{"formula": "tantalum phosphide", "sg": "I4_1md, No. 109", "case": "P-site Cl, 1 in 18", "xc": "MS1", "remark": "doubtful: it includes the strain energy of another functional's geometry", "energy of substitution [eV]": 2.6}